Calculated properties

Crystal & Symmetry & System & Theory & Remark & Result \\
\hline
hexagonal WTi2C2Si & P6_3/mmc, No. 194 & Bi_Si center, 1 out of 8 & r2SCAN+SOC & - & near-Fermi-level density of states (DOS, window half-width ≈ 0.4 eV) 0.451 states/eV per atom \\
Y2Pd5Cu5 & Pmmm & Ni substituting for Pd (next to 4 Cu, 5 Pd and 3 Y), 1 in 10 & HSE06 hybrid DFT & - & near-Fermi-level density of states (DOS, window half-width ≈ 0.4 eV) 0.266 states/eV per atom \\
tetragonal BaIr4Si4 & I4/m, No. 87 & Al_Si center, 1 out of 12 & DFT-LDA & - & near-Fermi-level density of states (DOS, window half-width ≈ 0.4 eV) 0.286 states/eV per atom \\
cubic TiTaCr4 & F-43m, No. 216 & Mn_Ti center, 1 out of 4 & DFT (PBEsol) & - & near-Fermi-level density of states (DOS, window half-width ≈ 0.4 eV) 0.815 states/eV per atom; spin polarisation in the vicinity of the Fermi level 13.22 %; total magnetic moment per cell 3.882 μ_B; largest on-site spin moment 2.896 μ_B \\
hexagonal Ti3Ir2Ga3 & P-62m, No. 189 & Ga_Ti[0] center, 24 atoms/cell & TASK & - & near-Fermi-level density of states (DOS, window half-width ≈ 0.4 eV) 0.386 states/eV per atom \\
Cu8In3Sn & P3m1 & neutral In-on-Cu antisite (site 1 of 4), 36-atom cell & DFT (PBEsol) & - & near-Fermi-level density of states (DOS, window half-width ≈ 0.4 eV) 0.268 states/eV per atom \\
Hf5S6Se2Te2 & Cm & V substituting for Hf (next to 4 S, 1 Se and 1 Te), 1 in 10 & rVV10 & doubtful: it relaxed to a cell whose proportions differ from the given one's by over 8% & near-Fermi-level density of states (DOS, window half-width ≈ 0.4 eV) 0.208 states/eV per atom; spin polarisation in the vicinity of the Fermi level 50.09 %; total magnetic moment per cell 1.871 μ_B; largest on-site spin moment 1.627 μ_B \\
cubic Sc3SiC & Pm-3m, No. 221 & - & r2SCAN meta-GGA & - & near-Fermi-level density of states (DOS, window half-width ≈ 0.4 eV) 0.417 states/eV per atom \\
Y2C electride & R-3m, No. 166 & V_Y[0] center, 36 atoms/cell & DFT (PBEsol) & - & near-Fermi-level density of states (DOS, window half-width ≈ 0.4 eV) 0.808 states/eV per atom \\
hexagonal Zr2Ta3Ir & P6_3/mmc, No. 194 & V_Zr[0] center, 36 atoms/cell & HSE06 hybrid DFT & doubtful: the average over energy may be far from the value at the Fermi level itself, and can even change the other way & near-Fermi-level density of states (DOS, window half-width ≈ 0.4 eV) 0.594 states/eV per atom \\
Cu3AsS4 & I-42m & In substituting for Cu (site 1 of 2), 1 in 12 & TM & - & near-Fermi-level density of states (DOS, window half-width ≈ 0.4 eV) 0.295 states/eV per atom \\
tetragonal YRh2As2 & P4/nmm, No. 129 & Rh_i[0] center, 30 atoms/cell & HSE06 hybrid DFT & - & near-Fermi-level density of states (DOS, window half-width ≈ 0.4 eV) 0.399 states/eV per atom \\